Simulation summary

Within PBEsol, Ti6Co5Ir [Immm] (-2% uniaxial strain along [010]) is found to have a lattice constant a of 4.237 Å, a lattice constant b of 5.816 Å, a lattice constant c of 12.69 Å, a density of 8.219 g/cm³, a mean distance to the nearest neighbour of 2.545 Å and a shortest distance from Ir to its first shell of neighbours of 2.595 Å.
Within PBEsol, titanium iron cobalt silicide (TiFeCoSi) [P4₂22] is found to have a lattice constant a of 5.684 Å, a lattice constant c of 5.639 Å, a density of 6.954 g/cm³ and a mean distance to the nearest neighbour of 2.421 Å.
Within r²SCAN, Ti₄Mn₃Fe intermetallic [I4/mmm] (+1.6% uniaxial strain along [001]) is found to have a lattice constant a of 4.168 Å, a lattice constant c of 24.02 Å, a density of 6.562 g/cm³, a mean distance to the nearest neighbour of 2.564 Å, a shortest distance from Ti to its first shell of neighbours of 2.562 Å and a longest distance from Ti to its first shell of neighbours of 2.580 Å.
La₅ZnPb₃ intermetallic [P6₃/mcm] (-1.6% biaxial strain in the (0001) plane) was studied in r²SCAN, where its lattice constant a equals 9.666 Å, its lattice constant c equals 7.107 Å, its density equals 7.979 g/cm³, its mean distance to the nearest neighbour equals 3.250 Å, its shortest distance from Pb to its first shell of neighbours equals 3.272 Å and its longest distance from Pb to its first shell of neighbours equals 3.731 Å.
Sc₂W₂BC₂ [P1] (+1.6% biaxial strain in the (001) plane) was studied in r²SCAN, where its lattice constant a equals 5.849 Å, its lattice constant b equals 6.482 Å, its lattice constant c equals 6.383 Å, its density equals 8.523 g/cm³, its mean distance to the nearest neighbour equals 2.156 Å and its shortest distance from C to its first shell of neighbours equals 2.053 Å.
Rb₄AuI₂Cl [P2/m] was studied in HSE06, where its lattice constant a equals 8.794 Å, its lattice constant b equals 5.059 Å, its lattice constant c equals 8.795 Å, its density equals 3.724 g/cm³ and its mean distance to the nearest neighbour equals 3.520 Å.
Within r²SCAN, ZnAu₂Ga intermetallic [P6₃/mmc] (at 5 GPa) is found to have a lattice constant a of 4.277 Å, a lattice constant c of 8.470 Å, a density of 13.09 g/cm³, a mean distance to the nearest neighbour of 2.644 Å, a shortest distance from Ga to its first shell of neighbours of 2.590 Å and a longest distance from Ga to its first shell of neighbours of 2.590 Å.
MnCo₅Ga₆ intermetallic [Immm] was studied in PBEsol, where its lattice constant a equals 3.993 Å, its lattice constant b equals 5.816 Å, its lattice constant c equals 11.99 Å, its density equals 9.159 g/cm³ and its mean distance to the nearest neighbour equals 2.457 Å.